First-principles data

crystal; symmetry; case; method; density of states within about 0.4 eV of the Fermi level [states/eV per atom]
Ru2CaBGe2; P4/mmm; neutral Ca-on-Ru antisite, cell size N_atoms = 24; DFT-r2SCAN; 0.294